Calculated properties

compound	case	method	remark	result
clean α-MoO₃(010) surface	recoil ejection of O from the surface, O recoil perpendicular to and away from the surface, site 1.95 Å below the outermost atom, 2 O–Mo surface bonds, cell area 1.29 nm², 0 K	r2SCAN molecular dynamics	not checked against measurements	estimated residual outward kinetic energy of O after escape, for a recoil energy of 10.34 eV 0.32 eV
initially clean Al(110) with 17.8 O atoms added per nm²	recoil ejection of O from the surface, outward normal impulse on an outermost oxygen atom bound to the surface via 2 aluminum neighbors, 0.90 nm² simulation cell at 0 K	r2SCAN molecular dynamics	not checked against measurements	estimated residual outward kinetic energy of O after escape, for a recoil energy of 10.77 eV 0.26 eV; estimated residual outward kinetic energy of O after escape, for a recoil energy of 12.95 eV 2.89 eV